DFT results

| Formula | Symmetry | Case | Theory | Remark | Result |
|---|---|---|---|---|---|
| ZrTiPd | I4mm | - | EAM (force field) | doubtful: it relaxed to a cell whose proportions differ from the given one's by over 8% | shear modulus (VRH average) 26.43 GPa; VRH Young's modulus 74.64 GPa; single-crystal elastic constant C11 147.6 GPa; single-crystal elastic constant C12 140.9 GPa; single-crystal elastic constant C13 137.3 GPa; single-crystal elastic constant C33 148.1 GPa |
| MgAgBi | P4/nmm | bismuth-site sulfur (SBi), substitution level 1/8 | GGA-PBEsol | - | average DOS within approximately ±0.4 eV of the Fermi level 0.274 states/eV per atom |